First-principles data

r2SCAN meta-GGA predicts that an In atom (bonded to 5 O; to 6 O without the defect; 3.86 Å from the defect) at interstitial H (charge -1; as a hydroxyl; nearest metals Ga at 2.3 Å, Ga at 2.4 Å, Ga at 3.0 Å, Ga at 3.0 Å and Ga at 3.1 Å) in amorphous InGaZnO4 of low density (5.53 g/cm³) (remark: such values missed their lab check, which had only other elements; a learned potential made the glass; metals trap two of the electrons, and in HSE06 such forms are almost never as stable as charge +1; includes a lasting rearrangement of the glass) has a quadrupole coupling C_Q of ¹¹⁵In of 264 MHz and a field-gradient asymmetry η of 0.36.
HSE06 on r2SCAN geometries predicts that an In atom (bonded to 6 O at 2.06 to 2.36 Å) in amorphous phase of In-Ga-Zn-O with 2:2:1 cation stoichiometry (defect-free, quenched sample 7) (remark: such values missed their lab check, which had only other elements; a learned potential made the glass; the sign means little, as η is near 1) has a quadrupole coupling C_Q of ¹¹⁵In of -297 MHz.
LAK on r2SCAN geometries predicts that an In atom (bonded to 5 O at 2.04 to 2.30 Å) in amorphous phase of In-Ga-Zn-O with 2:1:2 cation stoichiometry (defect-free, quenched sample 2) (remark: such values missed their lab check, which had only other elements; a learned potential made the glass) has a quadrupole coupling C_Q of ¹¹⁵In of -241 MHz.
LAK on r2SCAN geometries predicts that an In atom (bonded to 5 O at 2.07 to 2.30 Å) in amorphous indium-gallium oxide (3:1 In:Ga) (defect-free, quenched sample 4) (remark: such values missed their lab check, which had only other elements; a learned potential made the glass) has a quadrupole coupling C_Q of ¹¹⁵In of 292 MHz.
r2SCAN meta-GGA predicts that an In atom (bonded to 5 O; 3.44 Å from the defect) at interstitial H (charge -1; as H on metal; nearest metals In at 1.8 Å, In at 1.9 Å, In at 3.2 Å, In at 3.3 Å and In at 3.4 Å) in amorphous In2O3 (remark: such values missed their lab check, which had only other elements; a learned potential made the glass; usually not the lowest form at this charge; includes a lasting rearrangement of the glass) has a quadrupole coupling C_Q of ¹¹⁵In of -217 MHz and a field-gradient asymmetry η of 0.19.
LAK on r2SCAN geometries predicts that an In atom (bonded to 6 O; 3.40 Å from the defect) at an O vacancy holding two H (charge 0; as two H on metals; the missing O was bonded to 2 In and 1 Zn; nearest metals In at 2.1 Å, In at 2.1 Å, Zn at 2.2 Å, In at 3.2 Å and Zn at 3.2 Å) in amorphous phase of In-Ga-Zn-O with 5:1:3 cation stoichiometry (remark: such values missed their lab check, which had only other elements; a learned potential made the glass; the sign means little, as η is near 1) has a quadrupole coupling C_Q of ¹¹⁵In of -141 MHz.
r2SCAN with semicore states predicts that an In atom (bonded to 6 O at 2.06 to 2.58 Å) in amorphous In-Ga-Zn oxide (In:Ga:Zn = 4:1:1) (defect-free, quenched sample 3) (remark: such values missed their lab check, which had only other elements; a learned potential made the glass) has a quadrupole coupling C_Q of ¹¹⁵In of 273 MHz.
LAK on r2SCAN geometries gives an In atom (bonded to 6 O at 2.04 to 2.40 Å) in amorphous indium-gallium oxide (1:2 In:Ga) (defect-free, quenched sample 2) (remark: such values missed their lab check, which had only other elements; a learned potential made the glass) a quadrupole coupling C_Q of ¹¹⁵In of -288 MHz.
HSE06 on r2SCAN geometries gives an In atom (with a share of the trapped electrons; neighbours O at 2.24, 2.30, 2.51 and 2.54 Å; nearest metal Ga at 3.23 Å; 3.88 Å from the defect) at interstitial H (charge -1; as a hydroxyl; nearest metals Ga at 2.4 Å, In at 2.6 Å, In at 2.7 Å, Ga at 2.8 Å and Ga at 2.9 Å) in amorphous indium-gallium oxide (1:1 In:Ga) (remark: such values missed their lab check, which had only other elements; a learned potential made the glass; the structure isn't a minimum in HSE06; metals trap two of the electrons, and in HSE06 such forms are almost never as stable as charge +1; includes a lasting rearrangement of the glass; the sign means little, as η is near 1) a quadrupole coupling C_Q of ¹¹⁵In of 293 MHz and a field-gradient asymmetry η of 0.87.
r2SCAN meta-GGA gives an In atom (bonded to 5 O at 2.12 to 2.16 Å) (the lower in coupling of 2 such) in amorphous phase of In-Ga-Zn-O with 4:2:3 cation stoichiometry (defect-free, quenched sample 6) (remark: such values missed their lab check, which had only other elements; a learned potential made the glass) a quadrupole coupling C_Q of ¹¹⁵In of -126 MHz and a field-gradient asymmetry η of 0.21.
r2SCAN meta-GGA gives an In atom (bonded to 6 O at 2.11 to 2.53 Å) in amorphous phase of In-Ga-Zn-O with 2:1:1 cation stoichiometry (defect-free, quenched sample 1) (remark: such values missed their lab check, which had only other elements; a learned potential made the glass) a quadrupole coupling C_Q of ¹¹⁵In of -175 MHz and a field-gradient asymmetry η of 0.72.
r2SCAN meta-GGA predicts that an In atom (bonded to 6 O; 2.76 Å from the defect) at interstitial H (charge +1; as a hydroxyl; nearest metals Ga at 2.4 Å, Ga at 2.7 Å, In at 2.8 Å, Ga at 3.1 Å and Ga at 3.4 Å) in amorphous phase of In-Ga-Zn-O with 3:2:1 cation stoichiometry (remark: such values missed their lab check, which had only other elements; a learned potential made the glass; the sign means little, as η is near 1) has a quadrupole coupling C_Q of ¹¹⁵In of 124 MHz and a field-gradient asymmetry η of 0.99.